compound  symmetry  system  theory  remark  result  measured
Cd₃SSeTe  P3m1, #156  -  PET-OMAD-S (machine-learned potential)  -  elastic constant C44 12.01 GPa; Poisson's ratio (Hill average) 0.367; longitudinal speed of sound in a polycrystal 3.510 km/s; transverse speed of sound in a polycrystal 1.609 km/s; elastic Debye temperature 176.0 K  -
wurtzite CdS  P6₃mc, #186  (0001) in-plane biaxial strain of -0.75%  GGA-PBE  -  lowest optical phonon at the zone centre (negative if imaginary) 42.56 cm⁻¹  -
Al7As4Sb3  R3m  -  PET-OMAD-S (machine-learned potential)  -  volume 25.5 Å³ per atom  -
monoclinic ZrO2  P21/c  +2.25% biaxial strain in the (001) plane  LDA  -  mean electron mass 1.50 electron masses  -
TiWO₄  I4̄m2, #119  (001) in-plane biaxial strain of -1.5%  r²SCAN  -  density of states within about 0.2 eV of the Fermi level 0.265 states/eV per atom; energy relative to the unstrained cell 12.05 meV/atom; mean in-plane stress, positive in tension -12.35 GPa  -
ordered AlP₀.₅Sb₀.₅  R3m, #160  -  GGA-PBEsol  without LO-TO splitting  top optical phonon 414 cm⁻¹  -
SrPbTi₂O₆  P4/mmm, #123  -  r²SCAN  -  computed band gap 1.88 eV  Pb0.5Sr0.5TiO3 (alloy): optical gap = 3.55 eV (film)
InB₅As₆  Amm2, #38  at a pressure of 6 GPa  r²SCAN  -  density of states within about 0.4 eV of the Fermi level 0.121 states/eV per atom  -